DFT results

Compound; Space group; Functional; Permittivity at 633 nm (ε1); Permittivity at 633 nm (ε2)
Au2YBa; P4/mmm; DFT-r2SCAN; -1.8; 6.3
GaPd5Sb; P4/mmm; DFT-r2SCAN; -16; 28